DFT results

F₂LuSe₂Y (R3̄m), -1.6% (0001) biaxial strain; DFT (PBE); a 3.973 Å; c 26.94 Å; density ρ 6.221 g/cc; ⟨dNN⟩ 2.560 Å; smallest first-neighbour distance of fluorine 2.330 Å; maximum first-shell F–neighbour separation r_max 2.434 Å
CuF₄Ni (Cmmm), ε_[100] = -1.5%, uniaxial; DFT (PBE) (remark: doubtful); a 6.553 Å; cell length b 6.798 Å; c 3.136 Å; density ρ 4.713 g/cc; ⟨dNN⟩ 2.002 Å; smallest first-neighbour distance of fluorine 1.969 Å